Simulation summary

DFT (PBEsol) predicts that the band of the torsion of OH bonded to Hf (the higher in wavenumber of 2 such; one mode per cell) at the reacting site before the step O-Hf(C5H5)(OH)2* + H2O → O-Hf(OH)3* + CpH (earlier: HfCp(NMe2)3 binds at O-H and loses NMe2 as HNMe2, then H2O replaces the grafted group's NMe2 with OH, releasing HNMe2 (twice)) on α-cristobalite SiO2(101) with 4.9 single silanols per nm² (1.6 nm² cell) (remark: not checked against measurements; less sure, as it couples to atoms that were held) has an IIR per cell (E ⊥ surface) of 30 km/mol.
r2SCAN+rVV10 predicts that the band of the scissor of CH2 bonded to C and N (mixed with the antisymmetric deformation of CH3 bonded to C; antisymmetric deformation of CH3 bonded to N; 2 modes per cell) at the reacting site after the step O-H* + Hf(NEtMe)4 → O-Hf(NEtMe)3* + HNEtMe on (2×1)-reconstructed Si(100) surface with each dimer capped by one OH and one H and all OH on the same side of the row (in-plane cell area of 1.2 nm²) (remark: not checked against measurements; the product may have lower forms) has an IIR per cell (E ⊥ surface) of 0.7 km/mol.
r2SCAN+rVV10 gives the band of the bend of OH bonded to two Hf (the higher in wavenumber of 2 such; one mode per cell) at the reacting site before the step OH* + MeSO3H → O3SMe* + H2O on hydroxylated monoclinic HfO2(-111), with 2.3 terminal OH and 2.3 bridging OH per nm² (1.3 nm² cell) (remark: not checked against measurements) an IIR per cell (E ⊥ surface) of 0.4 km/mol.
DFT (PBEsol) gives the band of the Al-O stretch of O bonded to Al and three Zn (mixed with the motion of the slab's own bonds; one mode per cell) at the reacting site before the step AlMe2* → AlMe* + Me* (earlier: AlMe3 monomer dissociates at its bond to Me) on amorphous InGaZnO4 with no adsorbates (in-plane cell area of 1.2 nm²) (remark: not checked against measurements; one small patch, and a learned potential made the glass) an IIR per cell (E ⊥ surface) of 2.2 km/mol.
DFT (PBEsol) predicts that the band of the rock of NH2 bonded to Si (2 modes per cell) at the reacting site after the step N-H* + Si(nPr)Cl3 → N-Si(nPr)Cl2* + HCl on β-phase Si3N4 (0001) surface with areal densities of 6.0 NH2/nm² and 6.0 NH/nm² (in-plane cell area of 1.5 nm²) (remark: not checked against measurements; the product may have lower forms) has an IIR per cell (E ⊥ surface) of 7.5 km/mol.